Crystal; Space group; Case; Theory; Mean distance to the nearest neighbour [Å]; Shortest distance from Se to its first shell of neighbours [Å]; Longest distance from Se to its first shell of neighbours [Å]
trigonal InGa3Se3S; P3m1; [11-20]–[0001] shear strain: +1.5%; PBE+D3(BJ); 2.488; 2.485; 2.607